Na2Li4MnCl8 (I4/mmm) by HSE06 hybrid DFT → calculated bandgap 5.6 eV